With MACE-MPA-0 (machine-learned potential), we obtain for Y₄P₂S₃ [P-6m2] a single-crystal elastic constant C44 of 18.88 GPa, a Poisson's ratio νH in the Hill approximation of 0.339, a longitudinal wave speed cL in a polycrystal of 5.218 km/s, a shear sound speed (polycrystalline) of 2.576 km/s and a θD^el of 294.5 K.